| formula | symmetry | system | theory | remark | shortest center-to-vertex distance in the Tl coordination polyhedron [Å] | longest Tl–X distance (X = first-shell neighbor) [Å] |
|---|---|---|---|---|---|---|
| rhombohedral F6SbTl | No. 166 | +4.5% shear strain between [1-100] and [11-20] | r2SCAN meta-GGA | doubtful: two programs disagree under PBEsol | 2.852 | 3.158 |